DFT results

r2SCAN predicts that one H atom captured by the Si monovacancy in RhSi (Pnma) (H adjacent to 3 Rh) has a H LVM energy (lowest of 3 modes, fixed host) of 87 meV, a H vibrational energy ħω (middle of three modes, frozen host lattice) of 93 meV and an energy of the highest of the three local vibrational modes of H in a frozen host lattice of 141 meV. r2SCAN gives the H–vacancy complex in Cu (Fm-3m) (H adjacent to 5 Cu) a H LVM energy (lowest of 3 modes, fixed host) of 74 meV, a H vibrational energy ħω (middle of three modes, frozen host lattice) of 108 meV and an energy of the highest of the three local vibrational modes of H in a frozen host lattice of 108 meV. r2SCAN gives interstitial H in V2AlC (P63/mmc) (another low site, H next to 3 Al and 2 V, 1.67 Å from the nearest ideal Al site) a H LVM energy (lowest of 3 modes, fixed host) of 71 meV, a H vibrational energy ħω (middle of three modes, frozen host lattice) of 142 meV and an energy of the highest of the three local vibrational modes of H in a frozen host lattice of 142 meV. r2SCAN gives one H atom captured by the P monovacancy in MoP (P-6m2) (H coordinated by 3 Mo and 1 P) a H LVM energy (lowest of 3 modes, fixed host) of 71 meV, a H vibrational energy ħω (middle of three modes, frozen host lattice) of 71 meV and an energy of the highest of the three local vibrational modes of H in a frozen host lattice of 110 meV. r2SCAN gives a hydrogen interstitial (H<sub>i</sub>) in Al (Fm-3m) (alternative low-energy site, H coordinated by 6 Al, 1.99 Å from the nearest ideal Al position) a H LVM energy (lowest of 3 modes, fixed host) of 69 meV, a H vibrational energy ħω (middle of three modes, frozen host lattice) of 69 meV and an energy of the highest of the three local vibrational modes of H in a frozen host lattice of 69 meV. r2SCAN gives H migration by the interstitial mechanism in Ir (Fm-3m) (at the highest saddle for diffusion in three dimensions, H next to 3 Ir) a lower H vibrational frequency ħω normal to the jump path in a rigid host lattice of 212 meV and an upper local-mode energy ħω_⊥ of hydrogen transverse to the path (frozen host) of 212 meV. r2SCAN predicts that H<sub>i</sub> diffusion in MoN (Pnma) (at the highest saddle for diffusion within the (100) plane, H next to 1 N, host N displaced off the lattice sites) has a lower H vibrational frequency ħω normal to the jump path in a rigid host lattice of 199 meV and an upper local-mode energy ħω_⊥ of hydrogen transverse to the path (frozen host) of 379 meV. r2SCAN predicts that one H atom captured by the N monovacancy in HfN (Fm-3m) (H adjacent to 6 Hf) has a H LVM energy (lowest of 3 modes, fixed host) of 91 meV, a H vibrational energy ħω (middle of three modes, frozen host lattice) of 91 meV and an energy of the highest of the three local vibrational modes of H in a frozen host lattice of 91 meV. r2SCAN gives H migration by the interstitial mechanism in Ta2N (P-31m) (at the highest saddle for diffusion within the (001) plane, H next to 3 Ta and 1 N) a lower H vibrational frequency ħω normal to the jump path in a rigid host lattice of 203 meV and an upper local-mode energy ħω_⊥ of hydrogen transverse to the path (frozen host) of 239 meV. r2SCAN predicts that H migration by the interstitial mechanism in TiSi (Pnma) (at the highest saddle for diffusion in three dimensions, H next to 1 Si and 2 Ti) has a lower H vibrational frequency ħω normal to the jump path in a rigid host lattice of 137 meV and an upper local-mode energy ħω_⊥ of hydrogen transverse to the path (frozen host) of 252 meV. r2SCAN gives a hydrogen interstitial (H<sub>i</sub>) in Ti (P6<sub>3</sub>/mmc) (alternative low-energy site, H coordinated by 4 Ti, 1.76 Å from the nearest ideal Ti position) a H LVM energy (lowest of 3 modes, fixed host) of 128 meV, a H vibrational energy ħω (middle of three modes, frozen host lattice) of 178 meV and an energy of the highest of the three local vibrational modes of H in a frozen host lattice of 178 meV. r2SCAN gives one H atom captured by the Al monovacancy in Mo<sub>3</sub>Al (Pm-3n) (H adjacent to 3 Mo) a H LVM energy (lowest of 3 modes, fixed host) of 110 meV, a H vibrational energy ħω (middle of three modes, frozen host lattice) of 116 meV and an energy of the highest of the three local vibrational modes of H in a frozen host lattice of 116 meV. r2SCAN gives one H atom captured by the Pt monovacancy in PtAl<sub>2</sub> (Fm-3m) (H adjacent to 2 Al) a H LVM energy (lowest of 3 modes, fixed host) of 44 meV, a H vibrational energy ħω (middle of three modes, frozen host lattice) of 127 meV and an energy of the highest of the three local vibrational modes of H in a frozen host lattice of 143 meV. r2SCAN gives interstitial H in Au (Fm-3m) (most stable site, H next to 4 Au) a H LVM energy (lowest of 3 modes, fixed host) of 85 meV, a H vibrational energy ħω (middle of three modes, frozen host lattice) of 85 meV and an energy of the highest of the three local vibrational modes of H in a frozen host lattice of 85 meV. r2SCAN gives H trapped at a vacancy of Ta in TaN (P-6m2) (H next to 2 Ta and 4 N) a H LVM energy (lowest of 3 modes, fixed host) of 120 meV, a H vibrational energy ħω (middle of three modes, frozen host lattice) of 190 meV and an energy of the highest of the three local vibrational modes of H in a frozen host lattice of 234 meV. r2SCAN predicts that interstitial H in W2C (P-31m) (another low site, H takes a site of C and pushes that atom out, H next to 6 W, host C displaced off the lattice sites, 0.42 Å from the nearest ideal C site) has a H LVM energy (lowest of 3 modes, fixed host) of 91 meV, a H vibrational energy ħω (middle of three modes, frozen host lattice) of 147 meV and an energy of the highest of the three local vibrational modes of H in a frozen host lattice of 147 meV.